Computed values

According to r2SCAN meta-GGA, GaAlSbAs (Cm) (remark: doubtful: it includes the strain energy of another functional's geometry) has a formation energy per atom of -0.37 eV/atom. According to MACE-MPA-0 (machine-learned potential), PdNi7Ge4Si4 (Pm) has a formation energy per atom of -0.41 eV/atom. At the DFT-LDA level, Ga8Se7S (P3m1) shows a formation energy per atom of -0.59 eV/atom. According to DFT-LDA, a two-dimensional (2D) nanosheet of HfTiS4 (P2/m) (1 layer) (remark: doubtful: it includes the strain energy of another functional's geometry) has a formation energy per atom of -1.50 eV/atom.